Calculated properties

| Compound | Space group | Functional | Result |
|---|---|---|---|
| rhombohedral ScTlS2 | R-3m, rhombohedral | the study of doping limits (r2SCAN+rVV10, against HSE06's band edges) | p-type doping limit above the valence-band top -1.21 eV; n-type doping limit below the conduction-band bottom 0.30 eV |
| tetragonal AlLa2Ge | I-4m2, tetragonal | GGA-PBE | density 5.61 g/cm³; energy above competing phases 43 meV/atom; cohesive energy 4.54 eV/atom; states at Fermi level 0.79 per eV per atom |